Computed values

1. MnCr₂Se₂O₁₀ in C2/m: r2SCAN largest single-site spin moment (m_max) 4.570 μ_B
2. BaSnS2 in P21/c, +1% uniaxial strain along [010]: r2SCAN reciprocal of the direction-averaged inverse hole effective mass 0.501 mₑ, total energy per atom referenced to zero strain 0.374 meV per atom, axial stress under uniaxial loading (tensile positive) 0.398 GPa
3. Sr2TiSnO6 in I4/m, at 6 GPa: rigid-ion Morse (force field) volume 12.3 A^3/atom
4. low quartz (SiO₂): non-SCC DFTB (tight binding) relative total energy (P6222 phase taken as zero) -3.51 meV per atom
5. strontium tin selenide (SrSnSe₂) in R-3m: r²SCAN+rVV10 (remark: doubtful: it includes the strain energy of another functional's geometry) E_form -1.35 eV atom⁻¹
6. magnesium cadmium zinc telluride (MgCdZnTe₃) in P3m1: PBEsol conduction-band effective mass 0.09 mₑ
7. BaSrZrTiO6 in P4/n: rigid-ion Morse (force field) (remark: doubtful) aggregate shear-wave velocity VS 3.966 km s⁻¹, elastic Debye temperature θD 553.3 K
8. GeSi₅ in P3m1, in the SnSi₅ lattice: PBEsol c33 147.3 GPa, c44 51.02 GPa, Poisson's ratio (Voigt–Reuss–Hill average) 0.149, longitudinal acoustic velocity (polycrystalline average) 7.145 km s⁻¹, aggregate shear-wave velocity VS 4.587 km s⁻¹, elastic Debye temperature θD 533.8 K